{"formula": "(11-20) CsSrBiBr6 surface", "sg": "P312, No. 149", "case": "11.5 Å thin film", "xc": "PBEsol", "electron affinity [eV]": 3.78}
{"formula": "(110) Pd4Au4Bi surface", "sg": "I4/mmm, No. 139", "case": "12.3 Å thin film", "xc": "r2SCAN", "surface energy [J/m²]": 1.20}
{"formula": "K2NaCdF6", "sg": "I4/m, No. 87", "xc": "PET-MAD-S 1.6 (machine-learned potential)", "bulk modulus [GPa]": 43}
{"formula": "(10-10) TiNb2Ru3 surface", "sg": "P-3m1, No. 164", "case": "11.4 Å thin film", "xc": "HSEsol", "work function [eV]": 3.90}
{"formula": "CrGe2F6", "sg": "P-1, No. 2", "case": "two-dimensional structure, 1L", "xc": "LDA+U", "magnetic moment [μB per atom]": 0.44}
{"formula": "Ag2Zn5Al", "sg": "I4/mmm", "case": "In substituting for Zn (next to 4 Ag, 2 Al and 6 Zn), 1 in 20", "xc": "r2SCAN", "lattice constant a [Å]": 5.590, "lattice constant c [Å]": 7.983, "mean distance from the doped site to its 12 nearest neighbours [Å]": 2.895, "change in volume per atom [%]": 2.860}
{"formula": "In2AlPAs2", "sg": "P1", "xc": "r2SCAN", "theoretical widest gap near the Fermi level [eV]": 1.099, "theoretical gap between filled and empty levels [eV]": 1.099}
{"formula": "scandium(I) chloride (ScCl)", "sg": "R-3m, No. 166", "case": "two-dimensional structure, 2-layer stack", "xc": "rev-vdW-DF2", "density of states within about 0.2 eV of the Fermi level [states/eV per atom]": 1.810}
{"formula": "(110) MgAgCuIn surface", "sg": "F-43m, No. 216", "case": "9.2 Å thin film", "xc": "HSE06", "remark": "doubtful: the cells may differ in a second way, such as a distortion that only some of them made, so their differences needn't come from the stated change", "work function [eV]": 4.15}
{"formula": "(110) Ir4Zn5 surface", "sg": "I4/mmm, No. 139", "case": "22.5 Å thin film", "xc": "r2SCAN+SOC", "density of states within about 0.2 eV of the Fermi level [states/eV per atom]": 0.654}
{"formula": "Ru2B3C", "sg": "Fmm2, No. 42", "xc": "MACE-MPA-0 (machine-learned potential)", "volume [Å³ per atom]": 8.7}
{"formula": "barium copper sulfide fluoride (BaCuSF)", "case": "(100) surface slab, ~8 Å thick, outermost F replaced by Br", "xc": "N12-SX", "electron affinity [eV]": 2.66}
{"formula": "CaSb2F12", "sg": "C2", "xc": "HSE06+D3(BJ)", "theoretical widest gap near the Fermi level [eV]": 6.615, "theoretical gap between filled and empty levels [eV]": 6.615}
{"formula": "(11-20) PdNiCuIn2 surface", "sg": "P3m1, No. 156", "case": "6.4 Å thin film", "xc": "MACE-MPA-0 (machine-learned potential)", "surface energy [J/m²]": 0.88}
{"formula": "MgCu6O8", "sg": "Fm-3m, No. 225", "case": "neutral vacancy on the O sublattice (VO), vs. pure elements, 30 atoms/cell", "xc": "SevenNet-0 (machine-learned potential)", "formation energy [eV]": 1.66}
{"formula": "(100) FeIr2Pt surface", "sg": "I-4m2, No. 119", "case": "7.6 Å thin film", "xc": "r2SCAN", "magnetic moment [μB per atom]": 0.99}